DFT results

PBEsol+DMFT run on CrTi2HfC4 in Cm, no. 8 finished: theoretical E_gap = 0.00 eV
HSE06 run on Ga2Te3 in I41md, no. 109 finished: theoretical E_gap = 1.76 eV [experiment: Ga2Te3 (sphalerite type, F-43m): band gap 1.1 eV]